Computed values

Within rev-vdW-DF2, Mo(HCl)NCl3* on the Mo/N-terminated β-Mo2N(001) surface (remark: some starts fell apart, so it may be short-lived) is found to have a shortest Mo-Mo bond length at the adsorbate/surface interface of 2.75 angstrom, a minimum bond length from adsorbed-species chlorine to surface molybdenum of 2.45 angstrom, a minimum bond length from adsorbed-species nitrogen to surface molybdenum of 2.06 angstrom, a longest intra-adsorbate Mo-Cl bond length of 2.85 angstrom, a Cl–H bond length in the adsorbate of 1.30 angstrom and a Mo–N bond length in the adsorbate of 1.74 angstrom.